DFT results

[HSE06] C40 chromium disilicide (P6222), Nb substitutional on Si (Nb_Si), 1/18 substitution: substitution energy = 2.60 eV
[BLYP] Ba3FeN3 (P63/m), P substitutional on N (P_N), 1/12 substitution (remark: doubtful: it includes the strain energy of another functional's geometry): substitution energy = 0.40 eV
[PBEsol] Zr2Co2Al (P4/mbm): DOS within ~0.4 eV of EF = 0.967 states/eV per atom
[r2SCAN] AlBNP(11-20) (P3m1), t_film = 4.7 Å: ionization potential (IP) = 5.56 eV
[SCAN+rVV10] ordered AtBr0.5Cl2.5 (Cm): reciprocal of the direction-averaged inverse hole effective mass = 1.143 m_0, alloy formation enthalpy from the Cmc21 parent compounds AtCl3 and AtBr3 = 5.442 meV atom⁻¹
[PET-OMat-S (machine-learned potential)] YFePd6 (P4/mmm), neutral missing Y atom (v_Y), 32-atom cell, chemical potentials of the pure elements: E_f = 4.70 eV
[SevenNet-0 (machine-learned potential)] Pd3In7 (Im-3m), Ta substitutional on In (Ta_In) (7-fold site), 1/28 substitution: substitution energy = 1.48 eV
[LDA] AuCu2Zn (P4/mmm), In substituting for Zn, 1 in 8 (remark: doubtful: it includes the strain energy of another functional's geometry): substitution energy = 0.44 eV
[r2SCAN+SOC] Hf2PtAu (P21/m), (100) surface, 10.2 Å film: work function φ = 3.91 eV
[HSE12] BaPtCu (P-6m2), neutral antisite Pt on the Cu sublattice (Pt_Cu), supercell size: 24 atoms: DOS within ~0.4 eV of EF = 0.266 states/eV per atom
[HSE06] ordered Sc0.125In0.75Ga0.125N (Pm), neutral antisite Ga on the In sublattice (Ga_In) (site 5 of 6), supercell size: 32 atoms: calculated largest gap near EF = 1.306 eV, calculated energy gap between occupied and unoccupied states = 1.306 eV
[PET-OMAD-S (machine-learned potential)] SrRu2BGe2 (P4/mmm), neutral missing Sr atom (v_Sr), 24-atom cell, chemical potentials of the pure elements: E_f = 2.69 eV
[HSE12s] TaSe2H (R3m): calculated band gap = 2.34 eV
[r2SCAN+D3(BJ)] GeSi4C4Sn (Cm): DOS within ~0.4 eV of EF = 0.094 states/eV per atom
[mBEEF] ZrNbCo4 (F-43m) (remark: doubtful): net magnetization = 0.81 Bohr magnetons per atom
[PBEsol] CuAuO2 (P63/mmc), (10-10) surface, 10.3 Å film: specific surface energy = 0.38 J/m2
[r2SCAN+SOC] Ti2PdN (R-3m), neutral missing N atom (v_N), supercell size: 28 atoms (remark: doubtful: the average over energy may be far from the value at the Fermi level itself, and can even change the other way): DOS within ~0.4 eV of EF = 0.714 states/eV per atom
[HISS] Mg2MnGaN4 (Pmn21): CBM effective mass = 0.80 m_0
[HSE06] TiRu3Al2, film with its surfaces parallel to the (010) planes, film thickness ~13 Å, {110}-oriented with respect to the parent cubic axes, Ge in place of the outermost Al: DOS within ~0.2 eV of EF = 0.261 states/eV per atom
[PBEsol] Pt8Te (I4/mmm): single-crystal elastic constant C33 = 295.8 GPa, single-crystal elastic constant C44 = 77.31 GPa, VRH Poisson's ratio = 0.397, longitudinal sound velocity vl (polycrystalline) = 4.038 km s⁻¹, transverse elastic wave velocity in the polycrystal = 1.672 km s⁻¹, Debye temperature from elastic wave velocities = 224.9 K
[BEEF-vdW] Hf5Ru6Sn (Immm), neutral missing Ru atom (v_Ru) (14-fold site), 24-atom cell, chemical potentials of the pure elements (remark: doubtful: it includes the strain energy of another functional's geometry): E_f = 2.08 eV
[OFR2] BaLaNi2As2 (P-3m1), Pb substitutional on As (Pb_As), 1/8 substitution (remark: doubtful: it includes the strain energy of another functional's geometry): substitution energy = 2.16 eV
[HSE06] Ba2Pd6CuP (R-3m), Ag substitutional on Cu (Ag_Cu), 1/4 substitution: DOS within ~0.4 eV of EF = 0.254 states/eV per atom
[PBEsol+DMFT] La2Ru3Co (R-3m): largest persistent d-electron local moment in the paramagnet = 0.636 μ_B, largest equal-time local magnetic moment of any d shell = 1.575 μ_B